Simulation summary

GGA-PBEsol gives a neutral Ag vacancy defect (VAg) (next to 5 Ag and 7 Pd) in Pd₇Ag₅ [No. 25] (Pd-rich limit, 36-atom supercell) a ΔEf of 1.4 eV.
GGA-PBEsol predicts that a neutral Nb vacancy defect (VNb) (next to 12 Fe and 4 Nb) in Nb₃Fe₇CoAl [No. 156] (36-atom supercell, referenced to the pure elements) (remark: not the ground state) has a ΔEf of 3.2 eV.
r2SCAN+D4 predicts that a neutral Ba vacancy defect (VBa) (next to 3 Se and 4 Te) in BaTeSe [No. 44] (36-atom supercell, referenced to the pure elements) has a ΔEf of 5.7 eV.
HSE predicts that a neutral Pd vacancy defect (VPd) (next to 2 Au, 6 Pd and 4 Zn) in Pd₅Au₂Zn₂ [No. 12] (36-atom supercell, referenced to the pure elements) (remark: doubtful: it includes the strain energy of another functional's geometry) has a ΔEf of 1.1 eV.
GGA-PBEsol gives a neutral Zn vacancy defect (VZn) (site 5 of 5) in Cd₅Zn₅S₈Se₂ [No. 8] (40-atom supercell, referenced to the pure elements) a ΔEf of 4.0 eV.
HSE gives a neutral Cu vacancy defect (VCu) in Ru₃CuAl₄ [No. 47] (32-atom supercell, referenced to the pure elements) (remark: doubtful: it includes the strain energy of another functional's geometry) a ΔEf of 1.2 eV.
optPBE-vdW predicts that a neutral Si vacancy defect (VSi) (9-fold site) in LaNi₆Si₄ [No. 187] (33-atom supercell, referenced to the pure elements) (remark: doubtful: it includes the strain energy of another functional's geometry) has a ΔEf of 2.6 eV.
SCAN+rVV10 gives a neutral Se vacancy defect (VSe) (site 2 of 3) in Hg₃Se₂Te [No. 25] (24-atom supercell, referenced to the pure elements) (remark: doubtful: it includes the strain energy of another functional's geometry) a ΔEf of 1.2 eV.
vdW-DF-C09 gives neutral Ge on the Hf site (GeHf) (site 2 of 2) in Hf₂TiGeO₈ [No. 3] (36-atom supercell, referenced to the pure elements) (remark: doubtful: it includes the strain energy of another functional's geometry) a ΔEf of 6.4 eV.
MS-B86bl gives a neutral Si vacancy defect (VSi) (next to 4 Mo, 6 Si, 1 Ta and 1 Ti) in TiMo₂TaSi₄ [No. 25] (32-atom supercell, referenced to the pure elements) (remark: doubtful: it includes the strain energy of another functional's geometry) a ΔEf of 2.4 eV.
GAM predicts that a neutral B interstitial in Ba2Pt3ZnSi4 [P-4m2] (30-atom cell, from the pure elements) (remark: doubtful: it includes the strain energy of another functional's geometry) has a ΔEf of 1.7 eV.
r²SCAN predicts that a neutral Ge interstitial in La4Ge3 [I-43d] (28-atom cell, La-rich) has a ΔEf of 3.2 eV.
GAM predicts that a neutral Te vacancy defect (VTe) in Mn₃Si₂Te₆ [No. 163] (44-atom supercell, referenced to the pure elements) (remark: not the ground state; doubtful: it includes the strain energy of another functional's geometry) has a ΔEf of 1.3 eV.
SevenNet-l3i5 (machine-learned potential) predicts that neutral Ge on the C site (GeC) (site 1 of 2) in 4H-GeC (C-rich limit, 32-atom supercell) has a ΔEf of 1.2 eV.
GGA-PBEsol predicts that a neutral Cu vacancy defect (VCu) in Ti₄Cu₃O₁₂ [No. 204] (38-atom supercell, referenced to the pure elements) has a ΔEf of 3.0 eV.
r2SCAN+SOC gives a neutral Nb vacancy defect (VNb) (next to 2 Ge, 2 Nb, 6 Si and 2 Ti) in Ti₄Nb₄Si₅Ge₃ [No. 6] (32-atom supercell, referenced to the pure elements) (remark: doubtful: it includes the strain energy of another functional's geometry) a ΔEf of 2.0 eV.